Simulation summary

According to r²SCAN, Yb2CuGe4O12 (space group P-1) (at 300 K) has a phonon frequency at which cumulative κ_lat reaches 50% of the total of 52 cm-1 and a phonon frequency at which cumulative κ_lat reaches 90% of the total of 176 cm-1.

According to r²SCAN, NbSbO4 (space group Pna21) (at 300 K) has a phonon frequency at which cumulative κ_lat reaches 50% of the total of 55 cm-1 and a phonon frequency at which cumulative κ_lat reaches 90% of the total of 282 cm-1.

According to r²SCAN, luzonite-type InGa3P4 (space group P-43m) (at 300 K) has a phonon frequency at which cumulative κ_lat reaches 50% of the total of 58 cm-1 and a phonon frequency at which cumulative κ_lat reaches 90% of the total of 102 cm-1.

According to r²SCAN, NbRhSn (space group F-43m) (at 600 K) has a phonon frequency at which cumulative κ_lat reaches 50% of the total of 73 cm-1 and a phonon frequency at which cumulative κ_lat reaches 90% of the total of 166 cm-1.

At the r²SCAN level, strontium orthoborate (space group R-3c) (evaluated at temperature T = 300 K) shows a phonon frequency at which cumulative κ_lat reaches 50% of the total of 106 cm-1 and a phonon frequency at which cumulative κ_lat reaches 90% of the total of 303 cm-1.

According to r²SCAN, ordered ZnTe0.125Se0.875 (space group F-43m) (evaluated at temperature T = 600 K) has a phonon frequency at which cumulative κ_lat reaches 50% of the total of 40 cm-1 and a phonon frequency at which cumulative κ_lat reaches 90% of the total of 95 cm-1.

According to r²SCAN, Sr2FeCrAsO3 (space group P4/nmm) (evaluated at temperature T = 600 K) has a phonon frequency at which cumulative κ_lat reaches 50% of the total of 60 cm-1 and a phonon frequency at which cumulative κ_lat reaches 90% of the total of 246 cm-1.

At the r²SCAN level, copper zinc tin selenide (space group I-42m) (evaluated at temperature T = 300 K) shows a phonon frequency at which cumulative κ_lat reaches 50% of the total of 28 cm-1 and a phonon frequency at which cumulative κ_lat reaches 90% of the total of 75 cm-1.

According to r²SCAN+U, Sc3MoO6 (space group R-3) (evaluated at temperature T = 600 K) has a phonon frequency at which cumulative κ_lat reaches 50% of the total of 83 cm-1 and a phonon frequency at which cumulative κ_lat reaches 90% of the total of 214 cm-1.

At the r²SCAN level, Lu2Ge2O7 (space group P41212) (at 300 K) shows a phonon frequency at which cumulative κ_lat reaches 50% of the total of 54 cm-1 and a phonon frequency at which cumulative κ_lat reaches 90% of the total of 98 cm-1.

At the r²SCAN level, hexagonal tantalum disilicide (evaluated at temperature T = 600 K) shows a phonon frequency at which cumulative κ_lat reaches 50% of the total of 73 cm-1 and a phonon frequency at which cumulative κ_lat reaches 90% of the total of 138 cm-1.

At the r²SCAN+U level, CuCo2(PO4)2 (space group P-1) (evaluated at temperature T = 600 K) shows a phonon frequency at which cumulative κ_lat reaches 50% of the total of 64 cm-1 and a phonon frequency at which cumulative κ_lat reaches 90% of the total of 173 cm-1.

According to r²SCAN, Ho2S3 (space group Pnma) (at 300 K) has a phonon frequency at which cumulative κ_lat reaches 50% of the total of 51 cm-1 and a phonon frequency at which cumulative κ_lat reaches 90% of the total of 116 cm-1.

According to r²SCAN, hafnium germanate (space group I4_1/amd) (evaluated at temperature T = 300 K) has a phonon frequency at which cumulative κ_lat reaches 50% of the total of 75 cm-1 and a phonon frequency at which cumulative κ_lat reaches 90% of the total of 206 cm-1.

At the r²SCAN level, BaCaTi2O6 (space group Amm2) (at 600 K) shows a phonon frequency at which cumulative κ_lat reaches 50% of the total of 81 cm-1 and a phonon frequency at which cumulative κ_lat reaches 90% of the total of 388 cm-1.

According to r²SCAN, Rb4SnO4 (space group P-1) (at 300 K) has a phonon frequency at which cumulative κ_lat reaches 50% of the total of 29 cm-1 and a phonon frequency at which cumulative κ_lat reaches 90% of the total of 113 cm-1.